PBEsol gives the band of the Mo-Cl stretch of Cl bonded to Mo (mixed with the Mo-S stretch of SH bonded to Mo; one mode per cell) at the reacting site after the step O-MoOCl3* + H2S → O-MoOCl2(SH)* + HCl (earlier: MoOCl4 binds at O-H and loses Cl as HCl) on (101) surface of α-cristobalite SiO2 with 4.9 Q³ silanols/nm² (lateral cell size 1.6 nm²) (remark: not checked against measurements; the product may have lower forms; less sure, as it couples to atoms that were held; rough, from few k-points) an infrared intensity (per cell, summed over both in-plane directions) of 160 km/mol.